When karelianite (V2O3) is calculated with DFT-r2SCAN (remark: the magnetic order is undecided), the total magnetic moment per atom is 0.00 Bohr magnetons per atom.
We ran DFT-PBEsol on Cs7Ag4 [C2/m] and found that its total magnetic moment per atom is 0.00 Bohr magnetons per atom.
We ran r2SCAN+U on Y2Cu(SO4)2(TeO3)2 [P-1] and found that its total magnetic moment per atom is 0.00 Bohr magnetons per atom.
We ran DFT-r2SCAN on Cu2In6O5Br5 [Cmcm] and found that its total magnetic moment per atom is 0.00 Bohr magnetons per atom.
When Ca3S2F4 [Pmc21] is calculated with DFT-r2SCAN, the total magnetic moment per atom is 0.00 Bohr magnetons per atom.
We ran HSEsol on GdAu3O6 [C2/c] (remark: the magnetic order is undecided) and found that its total magnetic moment per atom is 0.00 Bohr magnetons per atom.
We ran DFT-r2SCAN on Lu2ZrN3 (lutetium zirconium nitride) [P-3m1] and found that its total magnetic moment per atom is 0.00 Bohr magnetons per atom.
We ran DFT-r2SCAN on Bi2ZnTiO6 (bismuth zinc titanium oxide) [Pc] and found that its total magnetic moment per atom is 0.00 Bohr magnetons per atom.
When ordered ScTe0.8Se0.2 [I4/mmm] is calculated with r2SCAN+rVV10, the total magnetic moment per atom is 0.00 Bohr magnetons per atom.
We ran DFT-r2SCAN on spinel CuHf2S4 and found that its total magnetic moment per atom is 0.00 Bohr magnetons per atom.
When MgMnB4 (magnesium manganese boride) [Cmmm] is calculated with DFT-r2SCAN, the total magnetic moment per atom is 0.00 Bohr magnetons per atom.
When Ag4AsSe4Cl [P4/n] is calculated with DFT-r2SCAN, the total magnetic moment per atom is 0.00 Bohr magnetons per atom.
We ran DFT-r2SCAN on Ba2YNbO6 (barium yttrium niobium oxide) [I4/m] and found that its total magnetic moment per atom is 0.00 Bohr magnetons per atom.
When NbS4 (niobium sulfide) [P4/mcc] is calculated with DFT-r2SCAN, the total magnetic moment per atom is 0.00 Bohr magnetons per atom.
When CaTaNbO4 [Pma2] is calculated with DFT-r2SCAN, the total magnetic moment per atom is 0.00 Bohr magnetons per atom.
We ran DFT-r2SCAN on intermetallic Re4Pt3 [P-3m1] and found that its total magnetic moment per atom is 0.00 Bohr magnetons per atom.
When HgCd2ZnSb4 [P21] is calculated with DFT-r2SCAN, the total magnetic moment per atom is 0.00 Bohr magnetons per atom.
We ran DFT-r2SCAN on intermetallic Ta2WRe [P4/mmm] and found that its total magnetic moment per atom is 0.00 Bohr magnetons per atom.
We ran vdW-DF3-opt2 on Sn2SbAs2 [R-3m] and found that its total magnetic moment per atom is 0.00 Bohr magnetons per atom.
When Cs3Bi2V2O8(AsO4) [C2/c] is calculated with DFT-PBEsol, the total magnetic moment per atom is 0.00 Bohr magnetons per atom.
When TiMoN2 (titanium molybdenum nitride) [P63/mmc] is calculated with DFT-r2SCAN, the total magnetic moment per atom is 0.00 Bohr magnetons per atom.
We ran r2SCAN+rVV10 on TlIn3Te3 (thallium indium telluride) [Pnnm] and found that its total magnetic moment per atom is 0.00 Bohr magnetons per atom.
We ran r2SCAN+rVV10 on YB (yttrium boride) [Cmcm] and found that its total magnetic moment per atom is 0.00 Bohr magnetons per atom.
When Cd2InAsS2 [Imm2] is calculated with DFT-HSE06, the total magnetic moment per atom is 0.00 Bohr magnetons per atom.